With LAK, we obtain for a neutral chromium-on-molybdenum antisite (Cr(Mo)) in trigonal W2MoCrN4 [P3m1, trigonal] (32-atom supercell, elemental reference states) (remark: doubtful: it includes the strain energy of another functional's geometry) a formation energy E_f of -2.24 eV.

Calculations on germanium replacing gallium (Ge(Ga)) (site 1 of 2) in trigonal Ga2InP3 [P3m1, trigonal] (1 out of 8) with MS2 (remark: doubtful: the moment doesn't fit the electron count, so bands are partly filled on this k-mesh) yield a computed widest DOS gap near the Fermi level E_F of 0.504 eV and a computed energy gap between occupied and unoccupied states of 0.000 eV.

Calculations on a neutral H interstitial in Pb2ZrTiO6 [Pm] (30-atom cell) with r²SCANh (remark: doubtful) yield a computed widest DOS gap near the Fermi level E_F of 2.727 eV, a total magnetic moment per cell of 0.999 μ_B and a largest atomic spin magnetic moment of 0.528 μ_B.

With PBE, we obtain for P substituting for S (site 3 of 4) in Nb3S2O2 [Pm] (12.5% P) a D(E) averaged from about 0.4 eV below to about 0.4 eV above E_F of 0.414 states/eV per atom.

With PBE, we obtain for the (110) face of tetragonal Zn2GeO4 [I-42d, tetragonal] (slab thickness = 5.0 Å) an ionization potential of 7.88 eV.

With PET-OMat-S+D3(BJ) (machine-learned potential), we obtain for the (11-20) face of wurtzite MgSe [P6_3mc, hexagonal] (slab thickness = 8.4 Å) a surface energy per unit area of 0.59 J/m2.

With HSE06@PBE, we obtain for the (11-20) face of trigonal MgZn3S2Se2 [P3m1, trigonal] (slab thickness = 7.8 Å) an EA of 3.20 eV.

Calculations on the (110) surface of Zr2CN [P4/mmm] (13.8 Å film) with LDA yield a D(E) averaged from about 0.2 eV below to about 0.2 eV above E_F of 0.260 states/eV per atom.